Ca3LaO4 [Pm-3m]
functional: r2SCAN meta-GGA
lowest plasma energy ħω_p over all polarisations: 3.92 eV
intermediate-to-maximum principal plasma frequency ratio: 1
planar-surface α<sub>s</sub>: 46 %
visible light transmission (VLT) at 10 nm film thickness: 96 %
localised surface plasmon Q factor (−ε<sub>1</sub>/ε<sub>2</sub>) for 633 nm light: 1.49
reflectance (633 nm): 57 %

LaInW<sub>2</sub>O<sub>8</sub> [I-4]
functional: r²SCAN with independent particles and HSE06's gap, where absorption reaches 1 per μm
remark: by direct transitions alone, 0.20 eV above the indirect gap
photon energy at which the absorption coefficient reaches 1 μm⁻¹: 2.57 eV

K<sub>2</sub>CuZnSb<sub>2</sub> [P-6m2]
functional: r²SCAN+rVV10
crystallographic density D<sub>x</sub>: 4.21 g cm⁻³
energy relative to competing phases: 81 meV atom⁻¹
cohesive energy (E<sub>coh</sub>): 2.57 eV/atom
DOS at the Fermi level: 0.48 per eV per atom

Nb2O3F3 [I213]
functional: r²SCAN+rVV10
largest plasma energy ħω_p along any direction: 2.25 eV

Sc3AgN [Pm-3m, cubic]
functional: r2SCAN meta-GGA
bulk modulus K: 114 GPa

Zn<sub>2</sub>BiSb<sub>3</sub> [P2<sub>1</sub>2<sub>1</sub>2<sub>1</sub>]
functional: r²SCAN+rVV10
crystallographic density D<sub>x</sub>: 6.18 g cm⁻³
cohesive energy (E<sub>coh</sub>): 2.38 eV/atom

HgZnTe2 [Pna21]
functional: HSE06 hybrid DFT
ΔH<sub>f</sub>: -0.44 eV/atom

LiAlO2 [I41/amd]
functional: r2SCAN meta-GGA
elastic shear modulus: 142 GPa
Young modulus: 335 GPa

Ti<sub>2</sub>NbAg<sub>4</sub>Au<sub>2</sub>In [P4/mmm]
functional: r2SCAN meta-GGA
magnetization M: 0.00 μB/atom

YCo3O6 [C2/c]
functional: r2SCAN meta-GGA
bulk modulus K: 171 GPa

ZnSi<sub>2</sub>Se [R3m], temperature: 300, grain: 20
functional: Boltzmann equation in PET-MAD, on a structure that the potential relaxed and DFT didn't
directionally averaged lattice contribution to the thermal conductivity at 300 K (MLFF + BTE): 24.91 W m⁻¹ K⁻¹
lattice thermal conductivity along the most conductive direction at 300 K from the Boltzmann transport equation with a machine-learned potential: 27.68 W m⁻¹ K⁻¹
phonon thermal conductivity κ<sub>ph</sub> in the direction where it is lowest, from the Boltzmann equation with an ML potential at 300 K: 19.38 W m⁻¹ K⁻¹
ratio of largest to smallest principal lattice thermal conductivity at 300 K from the phonon Boltzmann equation with a machine-learnt potential: 1.43
mean phonon thermal conductivity κ<sub>ph</sub> at 300 K for isotopically pure material (Boltzmann transport, machine-learned force field): 26.68 W m⁻¹ K⁻¹
mean relative phonon linewidth at 300 K (BTE, machine-learning potential): 0.64 %

Ti<sub>4</sub>SiC<sub>3</sub> [R-3m]
functional: anisotropic Eliashberg theory in r²SCAN
Tc within anisotropic Migdal-Eliashberg theory at the r2SCAN level: 0.0 K

monazite-type yttrium orthophosphate
functional: r2SCAN meta-GGA
crystallographic density D<sub>x</sub>: 4.49 g cm⁻³
energy relative to competing phases: 37 meV atom⁻¹
cohesive energy (E<sub>coh</sub>): 6.39 eV/atom
expt.: YPO4 (xenotime, I41/amd): density 4.307 g/cm³ (298 K)

BaSeO3 [R3c]
functional: r2SCAN meta-GGA
magnetization M: 0.00 μB/atom

rutile tellurium dioxide
functional: r2SCAN meta-GGA
crystallographic density D<sub>x</sub>: 6.10 g cm⁻³
energy relative to competing phases: 338 meV atom⁻¹
cohesive energy (E<sub>coh</sub>): 3.37 eV/atom
DOS at the Fermi level: 0.03 per eV per atom
expt.: TeO2 (P41212): cohesive energy 3.57 eV per atom (heats of formation); TeO2 (phase not stated): density 5.91 g/cm³ (one of two forms listed, form not named)

(013)-oriented HfTaP<sub>2</sub> surface [Imm2]
functional: r2SCAN meta-GGA
surface energy σ: 1.91 J/m²